Formula; Space group; Case; Functional; Remark; Result
scheelite SrWO4; I41/a; electrons; r2SCAN+SOC; -; "highest power factor over relaxation time (300 K) 9.6 ×10¹⁰ W/(m K² s); highest power factor over relaxation time (600 K) 18 ×10¹⁰ W/(m K² s); highest power factor over relaxation time (900 K) 19 ×10¹⁰ W/(m K² s)"
RuPtCoO6; P-31c; -; r2SCAN+U; -; "mean on site force constant (Co) 139 N/m; mean on site force constant (Pt) 655 N/m; mean on site force constant (Ru) 420 N/m; mean on site force constant (O) 217 N/m"
scheelite-type LuVO4; I41/a; at 300 K; r²SCAN; -; "frequency below which heat is carried (50%) 63 cm-1; frequency below which heat is carried (90%) 256 cm-1"
CaYAuTe3; P21/m; -; r2SCAN+rVV10; without LO-TO splitting; highest zone-center phonon frequency 189 cm⁻¹
ordered Mg0.5Zn0.5Se; Pmc21; n-type conduction; r2SCAN+SOC; -; "Seebeck coefficient at 900 K (doping 1e+18 per cm³) -421 μV/K; Seebeck coefficient at 900 K (doping 1e+19 per cm³) -230 μV/K; Seebeck coefficient at 900 K (doping 1e+20 per cm³) -83 μV/K"
Nb2BaO6; P-31m; -; r²SCAN; -; formation energy -3.1 eV per atom
C40 CrSi2; -; absolute temperature 300 K; r²SCAN; -; "frequency below which heat is carried (50%) 168 cm-1; frequency below which heat is carried (90%) 331 cm-1"
Mg3SiO4F2 norbergite; -; absolute temperature 300 K; r²SCAN; -; "cubic forces at classical thermal displacements percent of harmonic 14; four phonon percent of heat carrying phonons scattering 4; tunnelling percent of conductivity 7"
ZnS; P63mc; absolute temperature 600 K; r²SCAN; -; "median free path (heat carriers) 120 nm; median speed (heat carriers) 2.5 km/s; median lifetime (heat carriers) 35 ps"
PtLa; Cmcm; -; r²SCAN; -; phonon energy below which half of the resistivity at 77 K lies 8.2 meV
FeB-type ThSi; -; -; PBEsol+SOC; -; "superconducting gap 0.074 meV; London penetration depth 96 nm; coherence length 550 nm; Sommerfeld coefficient with phonon enhancement 4.7 mJ/(K² mol of formula units); states of both spins at Fermi level 0.69 per eV per atom; plasma energy 2.5 eV"
La2Cl5; P21/m; absolute temperature 300 K; r2SCAN+rVV10; -; "frequency below which heat is carried (50%) 41 cm-1; frequency below which heat is carried (90%) 88 cm-1"